Calculated properties

1. β-trisilicon tetranitride, carbon substituting for silicon paired with germanium substituting for silicon, total spin moment of 0 μB in the 0 charge state and 1 μB in the -1 charge state, with a metastable structure in the 0 charge state: HISS (remark: from an extrapolated curve; such barriers missed their lab check, and real ones can be far lower) classical capture barrier from the configuration-coordinate curves (electron capture at charge 0) 0.06 eV, Marcus capture barrier (electron capture at charge 0) 0.00 eV, Marcus capture barrier (hole capture at charge -1) 0.67 eV
2. Si-N bond breaking by HF(aq) plus H3O⁺(aq) in SiCN modeled as a Si(OH)3-NHSi(CH3)3 cluster, 3 extra explicit H2O, [preassociated etchant] = 1 M, associative mechanism: r2SCAN-D4/SMD//B3LYP-D4 (remark: this method missed its lab check) Gibbs energy of the reactant complex relative to the separated reactants (25 °C) -12.5 kJ/mol, Gibbs energy of the first transition state relative to the separated reactants (Si-F forms, 25 °C) 8.2 kJ/mol, Gibbs energy of the intermediate relative to the separated reactants (adduct, 25 °C) -38.3 kJ/mol, Gibbs energy of the second transition state relative to the separated reactants (Si-N breaks, 25 °C) -9.5 kJ/mol, Gibbs energy of the product complex relative to the separated reactants (25 °C) -92.1 kJ/mol
3. hexagonal lanthanum(III) oxide (P-3m1, trigonal), tin substituting for lanthanum, total spin moment of 0 μB in the -1 charge state and 1 μB in the -2 charge state, with a metastable structure in the -1 charge state: HISS (remark: one charge is never the lowest (negative U); one vibration describes it poorly; the host also self-traps holes; from an extrapolated curve; such barriers missed their lab check, and real ones can be far lower) Marcus capture barrier (hole capture at charge -2) 2.07 eV
4. amorphous In-Ga-Zn-O (In:Ga:Zn = 3:1:1), In atom (bonded to 5 O; 2.62 Å from the defect) at interstitial H (charge +1; as a hydroxyl; nearest metals Zn at 2.4 Å, In at 2.6 Å, In at 2.7 Å, In at 2.8 Å and In at 3.4 Å): r2SCAN (remark: such values missed their lab check, which had only other elements; a learned potential made the glass) quadrupole coupling C_Q of ¹¹⁵In -272 MHz, field-gradient asymmetry η 0.35
5. CH2OH adsorbed on Cl-precovered Mo(110) with 5.3 Cl atoms per nm², 1.12 nm² surface supercell: rev-vdW-DF2 (remark: the layer rearranges into a higher form than its reference, and a lower one may exist) net Bader charge on the adsorbate -0.45 e, work function change on adsorption -0.28 eV, highest harmonic wavenumber of the adsorbate 3542 cm-1
6. wurtzite-phase Al0.67Sc0.33N(0001) film with top and bottom VN(001) electrodes shorted together, 8 cation layers, cation-ordered alloy with the minority species in zigzag chains, rocksalt-structured VN strained into lattice match with the film, sharp-interface monodomain model, layers indexed from the interface at the tail of P: r2SCAN+rVV10 (remark: not checked against measurements) mean cation Bader charge in cation plane 1 2.22 e, mean cation Bader charge in cation plane 2 2.23 e, mean cation Bader charge in cation plane 3 2.23 e, mean cation Bader charge in cation plane 4 2.23 e, mean cation Bader charge in cation plane 5 2.23 e, mean cation Bader charge in cation plane 6 2.23 e
7. amorphous Ga-Zn mixed oxide with a molar Ga-to-Zn ratio of 5:1, O atom (bonded to 3 Ga; 3.12 Å from the defect) at an O vacancy with one H 2.8 Å away (charge -1; as H on metal; the missing O was bonded to 3 Ga; the metals nearest to the vacant site are Ga at 1.5 Å, Ga at 1.6 Å, Ga at 2.3 Å, Ga at 2.9 Å and Ga at 3.1 Å): HSE06 on r2SCAN geometries (remark: such values missed their lab check; a learned potential made the glass; metals trap two of the electrons) quadrupole coupling C_Q of ¹⁷O 4.72 MHz
8. OH-covered a-SiO2 with 4.1 OH sites per nm², reaction (O)2Zr(NMe2)2* + H2O → (O)2Zr(NMe2)(OH)* + HNMe2 (co-reactant's ligand exchange; following O-H* + Zr(NMe2)4 → O-Zr(NMe2)3* + HNMe2 and then O-H* + O-Zr(NMe2)3* → (O)2Zr(NMe2)2* + HNMe2; the grafted Zr is bonded to two O and one OH of the surface), 1.45 nm² surface cell: RPBE//r2SCAN+rVV10 (remark: not checked against measurements; one patch of a glass that a learned potential made) reaction energy (from the separated reactants to the separated products) -0.87 eV, reaction energy (from the separated reactants to the separated products, at the best site found) -0.95 eV, reaction energy (from the separated reactants to the adsorbed products, before desorption) -1.40 eV, desorption energy of the gaseous product 0.52 eV
9. atomic H adlayer on Al-terminated Ni2Al3(10-11), 1.21 nm² surface supercell: rev-vdW-DF2 (remark: not checked against measurements; lies above a mixture of thinner and denser layers in rev-vdW-DF2) mean formation energy per adsorbate (6.6 per nm², against H2(g)) -0.20 eV, mean formation energy per adsorbate (8.3 per nm², against H2(g)) -0.20 eV
10. amorphous In-Ga-Zn-O (In:Ga:Zn = 2:1:3), In atom (bonded to 5 O; to 6 O without the defect; 2.62 Å from the defect) at an O vacancy (charge 0; the missing O was bonded to 3 In; nearest metals In at 1.9 Å, In at 2.0 Å, In at 2.6 Å, Ga at 2.7 Å and Ga at 3.2 Å): HSE06 on r2SCAN geometries (remark: such values missed their lab check, which had only other elements; a learned potential made the glass) quadrupole coupling C_Q of ¹¹⁵In 277 MHz
11. amorphous In-Ga mixed oxide with a molar In-to-Ga ratio of 1:1, In atom (bonded to 6 O at 2.13 to 2.29 Å), quenched structure 8, no defects: HSE06 on r2SCAN geometries (remark: such values missed their lab check, which had only other elements; a learned potential made the glass) quadrupole coupling C_Q of ¹¹⁵In 155 MHz
12. LiF(100), reaction Li* + F* + iPrOH(g) → Li(OiPr)* + HF(g) at a top Li atom (originally bonded to 5 F), 1.18 nm² cell: RPBE//r2SCAN+rVV10 (remark: not checked against measurements) reaction energy of the ligand's uptake 1.50 eV